Task: estimate the transition-state theory on HSE06-D3(BJ)//r2SCAN+rVV10 result for the reaction O-H* + AlHMe2 → O-AlHMe* + CH4 (AlHMe2 = hydridodimethylaluminium) at a full inhibitor layer of (dimethylamino)trimethylsilane (bound by SiMe3(NMe2) + H* → SiC3H9* + C2H7N; 2.8 per nm²) on a-SiO2 (4.1 OH/nm²) (at a gas pressure of 10 Pa, in a 1.45 nm² simulation cell) (remark: not checked against measurements; one patch of a glass that a learned potential made; the slab has a lower form; with estimated vibrations).
Answer: log10 of the site-normalized net reaction rate in s⁻¹ at 150 °C, with competing channels neglected -4.6, log10 of the site-normalized net reaction rate in s⁻¹ at 250 °C, with competing channels neglected -4.1 and log10 of the site-normalized net reaction rate in s⁻¹ at 350 °C, with competing channels neglected -3.8

Task: estimate the transition-state theory on r2SCAN+rVV10 result for the reaction HfCp2Me2 → C12H15Hf* + H* (by C-H scission; HfCp2Me2 = bis(cyclopentadienyl)dimethylhafnium) at a full inhibitor layer of acetylacetone (enol) (bound by Hacac → C5H7O2* + ½ H2; 2.5 per nm²), less one molecule per cell, on Ru(0001) (clean surface) (at a gas pressure of 10 Pa, in a 1.57 nm² simulation cell) (remark: not checked against measurements; assumes that the H is carried off; with estimated vibrations).
Answer: log10 of the site-normalized net reaction rate in s⁻¹ at 150 °C, with competing channels neglected 3.9, log10 of the site-normalized net reaction rate in s⁻¹ at 250 °C, with competing channels neglected 2.9 and log10 of the site-normalized net reaction rate in s⁻¹ at 350 °C, with competing channels neglected 1.9

Q: What does transition-state theory on r2SCAN+rVV10 give for the reaction Mo(CO)6 → Mo(CO)5* + CO* at a full inhibitor layer of methanesulfonic acid (bound by MeSO3H → CH3SO3* + ½ H2; 5.6 per nm²) on clean TiN(100) (at a gas pressure of 10 Pa, in a 1.78 nm² simulation cell) (remark: not checked against measurements; from a constrained structure, not a true saddle; its electronic state is in doubt; the final products' energy is unknown; with estimated vibrations)?
A: The log10 of the site-normalized net reaction rate in s⁻¹ at 150 °C, with competing channels neglected is -79.6, the log10 of the site-normalized net reaction rate in s⁻¹ at 250 °C, with competing channels neglected is -64.8 and the log10 of the site-normalized net reaction rate in s⁻¹ at 350 °C, with competing channels neglected is -54.6.

Task: estimate the transition-state theory on optB88-vdW//r2SCAN+rVV10 result for the reaction MoO2Cl2 → MoO2Cl* + Cl* at a full inhibitor layer of (dimethylamino)trimethylsilane (bound by SiMe3(NMe2) → SiC3H9* + C2H6N*; 1.2 per nm²) on W(110) + (2×1)-O(3-fold hollow) at θ = 1/2 (at a gas pressure of 10 Pa, in a 1.70 nm² simulation cell) (remark: not checked against measurements; an unconfirmed saddle; the product can fall back, so it assumes a further step that takes 1 s; with estimated vibrations).
Answer: log10 of the site-normalized net reaction rate in s⁻¹ at 250 °C, with competing channels neglected 1.3, log10 of the site-normalized net reaction rate in s⁻¹ at 400 °C, with competing channels neglected 0.2 and log10 of the site-normalized net reaction rate in s⁻¹ at 550 °C, with competing channels neglected -2.3